First-principles data

We ran PBEsol on an aluminum dopant on a boron site in rhombohedral SrInB2O6 (R-3) (substituted fraction x = 1/8) and found that its DOS within ~0.4 eV of EF is 0.479 states/eV per atom.
When tetragonal Pd6CuSn2 (P4_2/mnm) is calculated with PBEsol, the DOS within ~0.4 eV of EF is 0.400 states/eV per atom.
When a neutral aluminum-site vacancy (2-fold site) in orthorhombic SrAg2Al5 (Immm) (supercell of 32 atoms) is calculated with r2SCAN, the DOS within ~0.4 eV of EF is 0.283 states/eV per atom.
When a neutral C vacancy (next to 6 V) in V3MnGa2C2 (P3m1) (32-atom cell) is calculated with PBEsol, the DOS within ~0.4 eV of EF is 0.761 states/eV per atom, the DOS spin polarization near EF is 10.90 % and the largest local magnetic moment (spin contribution) is 1.363 Bohr magnetons.
When a rhenium dopant on an iridium site in rutile iridium oxide (substituted fraction x = 1/8) is calculated with HSE06, the DOS within ~0.4 eV of EF is 0.124 states/eV per atom and the largest local magnetic moment (spin contribution) is 0.849 Bohr magnetons.
When a neutral aluminum-site vacancy (next to 4 N) in monoclinic Al5N4As (Cm) (supercell of 30 atoms) is calculated with HSE06, the DOS within ~0.4 eV of EF is 0.120 states/eV per atom.
When a silicon dopant on a gallium site in hexagonal Hf3Ta2Ga3 (P6_3/mcm) (substituted fraction x = 1/12) is calculated with r2SCAN, the DOS within ~0.4 eV of EF is 0.450 states/eV per atom.
We ran PBEsol on tetragonal La2Pd3AuSb4 (P-4m2) and found that its DOS within ~0.4 eV of EF is 0.380 states/eV per atom.
We ran r²SCAN+rVV10 on Nb2WSe2Te4 (P3m1) and found that its DOS within ~0.4 eV of EF is 0.585 states/eV per atom.
When a platinum dopant on a magnesium site in cubic Mg2VO4 (Fd-3m) (substituted fraction x = 1/8) is calculated with r2SCAN, the DOS within ~0.4 eV of EF is 0.298 states/eV per atom, the DOS spin polarization near EF is 63.85 %, the total magnetic moment per cell is 4 Bohr magnetons and the largest local magnetic moment (spin contribution) is 1.493 Bohr magnetons.
When Hg substituting for Zn in AuCu4Zn4 (I4/mmm) (1 in 12) is calculated with HSE06, the DOS within ~0.4 eV of EF is 0.240 states/eV per atom.
When monoclinic Zr5NbBC4 (C2/m) is calculated with HSE03, the DOS within ~0.4 eV of EF is 0.269 states/eV per atom and the energy relative to the composition-weighted average of Zr5NbC5 and Zr5NbB5 in their C2/m forms is -26.84 meV per atom.